Calculated properties

When dissolved Na in Mo3Si (Pm-3n) (rich limits set by the pure elements or spontaneous vacancies, ignoring other compounds) is calculated with optB86b-vdW on r²SCAN geometries (remark: the same calculation in r2SCAN missed its lab check), the Mo-rich equilibrium activation enthalpy of diffusion via V_Mo, with its most stable site as the zero of energy is 4.53 eV and the equilibrium E_a for Mo-vacancy-assisted diffusion from the ground-state site, Si-rich is 4.13 eV.
When a defect pair of S at the N position and a vacant N site in wurtzite aluminum nitride (charge +1, spin 1/2, about C1 symmetry, nucleus: Al with 4 N at 1.88 to 1.89 Å, 6.02 Å from the atom with the most spin) is calculated with HSE (remark: the isotropic part lacks core polarization), the principal ²⁷Al hyperfine coupling of smallest magnitude is 13.2 MHz, the intermediate-magnitude principal value of the ²⁷Al hyperfine tensor is 13.4 MHz and the principal ²⁷Al hyperfine coupling of largest magnitude is 17.4 MHz.
When an In atom (bonded to 6 O at 2.05 to 2.52 Å) in amorphous In-Ga-O with In:Ga = 2:1 (quenched structure 8, no defects) is calculated with LAK on r²SCAN geometries (remark: such values missed their lab check, which had only other elements; a learned potential made the glass), the nuclear quadrupole interaction constant C_Q(¹¹⁵In) is 337 MHz.
When the transition state of the gas-phase protolysis GaF3 + PH3 → Ga(PH2)F2 + HF (singlet path) is calculated with ωB97X-D3(BJ), the r(Ga–F) for the bond being broken is 1.97 Å, the MBO(Ga–F) for the breaking bond is 0.51, the r(H–P) for the bond being broken is 1.66 Å, the MBO(H–P) for the breaking bond is 0.56, the length of the forming Ga–P bond is 2.33 Å and the Mayer bond order of the incipient Ga···P bond is 0.83.
We ran r²SCAN on La on Zr's site next to N on O's site in HfZrO4 (Pc) (polar orthorhombic phase, Hf and Zr in alternate (001) planes, charge 0, at a 3-fold site of O, C1 symmetry, local vibrational mode: the only one, mainly a stretch of O-N) (remark: may lie within the host's longitudinal optical band) and found that its fractional contribution of the defect's nitrogen atom to the kinetic energy of the mode is 0.53 and its squared amplitude of the normalised mass-weighted eigenvector on one O atom at a distance of 1.53 Å from the defect N is 0.41.
We ran r²SCAN on N diffusion along the coincidence interface of Rh(111) with bcc Ta(110) (commensurate 6:5 supercell, rotated 19.5°, with Ta strained -0.4%/-2.4%) (remark: this method missed its lab check; an idealized interface; the defect probably lies lower away from the interface; a lower state lies just beyond the searched zone) and found that its interstitial N energy relative to the most stable N site there is 0.00 eV.
We ran r²SCAN on an O atom (bonded to 4 In; 3.28 Å from the defect) at interstitial H (charge -1; as a hydroxyl; nearest metals In at 2.4 Å, Ga at 2.5 Å, In at 2.8 Å, In at 2.8 Å and In at 3.2 Å) in amorphous In-Ga-Zn oxide (In:Ga:Zn = 2:1:1) (remark: such values missed their lab check; a learned potential made the glass; it may ionize in a larger cell; metals trap two of the electrons, and in HSE06 such forms are almost never as stable as charge +1; includes a lasting rearrangement of the glass) and found that its ¹⁷O QCC (C_Q) is -2.93 MHz and its asymmetry parameter η of the electric field gradient tensor is 0.47.
We ran a mean-field microkinetic model on optB88-vdW//rev-vdW-DF2 (worse than guessing on published processes) on thermal ALD of ScSi on Sc/Si-terminated ScSi(010) (axes c < a < b) from Sc(MeCp)3, then SiHCl3, then H2 (doses: 10 Pa for 2 s then 100 Pa for 10 s then 100 Pa for 10 s, with 5 s purges) (remark: this model missed its lab check; the model has no silicide that is richer in Si; growth from the precursor alone may be false; the precursor already loosens a ligand as it lands; the model has no sink for the precursor's carbon, so any that stays limits growth; some by-products' volatility is assumed; saturation is unsure, as dense layers rebuild the surface; no growth of ScSi, with solid ScCl3 favoured; that may be false, as this functional puts deposition too far uphill) and found that its net number of Sc atoms deposited per unit area per cycle at 100 °C is 0.00 atoms/nm².
We ran HSE on a defect pair of In at the Ga position and Mn at the Ga position in α-gallium nitride (charge +1, spin 3/2, about C1 symmetry, nucleus: Ga with 4 N at 1.93 to 2.01 Å, 3.18 Å from the atom with the most spin) (remark: the isotropic part lacks core polarization) and found that its isotropic hyperfine parameter a(⁶⁹Ga) is 18.7 MHz and its axial hyperfine coupling constant b of ⁶⁹Ga (with A∥ = a + 2b) is 1.06 MHz.
We ran HSE06 on r²SCAN geometries on an extra W atom in organosilicate glass (SiCOH) with CH2 as a quarter of its bridges (charge +2, Fermi level at mid-gap, mean over cells' lowest sites) (remark: not checked against measurements; the glass is a bond-switching model) and found that its solution energy with a gas-phase W atom as reference is -0.30 eV.
We ran r²SCAN + T-matrix on Li at the Al position in alpha-alumina (charge state -2) (remark: not checked against measurements; the defect's scattering is probably a little low; a charged defect's resonance can depend on the cell's size) and found that its lowest resonant phonon-scattering frequency, sharp or broad, from the scattering phase shifts is 8.9 THz.
When a defect pair of N at the O position and Y at the Zr position in ZrSiO4 (zirconium silicate) (I41/amd) (charge 0, spin 1, about Cs symmetry, nucleus: Zr with 7 O at 2.06 to 2.30 Å and 1 N at 2.26 Å, 2.26 Å from the atom with the most spin) is calculated with HSE (remark: the isotropic part lacks core polarization), the ⁹¹Zr anisotropic hyperfine coupling constant b (A∥ = a + 2b) is 0.49 MHz.
When the band of the Mo-N stretch of N bonded to Mo and Si (mixed with the Si-N stretch of N bonded to Mo and Si; twist of NH2 bonded to two Si; one mode per cell) at the reacting site before the step N-MoF5* + N2H4 → N-MoF4(NHNH2)* + HF (earlier: MoF6 binds at N-H and loses F as HF; one surface proton had also moved) on (0001)-oriented β-Si3N4 with 6.0 NH2 and 6.0 NH surface species per nm² (computational cell 1.5 nm² in area) is calculated with GGA-PBEsol (remark: not checked against measurements), the out-of-plane IR intensity per cell is 220 km/mol.
When As substituting for Si at the metastable form of the coincidence interface of C54 TiSi2(001) with N-terminated wurtzite AlN(000-1) (area per solute 0.79 nm², commensurate at 4:9 surface cells, twist angle of 0.1°, in-plane strains of 2.5% and 1.9% in AlN, lattice axes labelled a < b < c) is calculated with r²SCAN (remark: not checked against measurements; an idealized interface, with no sites tried inside the AlN; the clean interface may be only metastable), the segregation energy at the most stable site, relative to a substitutional site in bulk TiSi2 (negative = favorable segregation) is -0.18 eV.
When the gas-phase dissociative ionization e⁻ + LaCp2Br → LaCp2 + Br⁺ + 2 e⁻ is calculated with B2GP-PLYP-D3(BJ)//ωB97X-D3(BJ) (remark: not checked against measurements), the thermodynamic threshold (T = 0 K) is 16.54 eV.
We ran HSE on Cl at the O position in monoclinic zirconia (P21/c) (O site type: 3 × Zr at mean 2.09 Å, spin polarization 1 μB at q = +2 and 0 μB at q = +1) (remark: one charge is never the lowest (negative U); the host also self-traps holes; such energies were too low in their lab check) and found that its vertical valence-band-to-defect transition energy, initial charge +2 is 1.83 eV.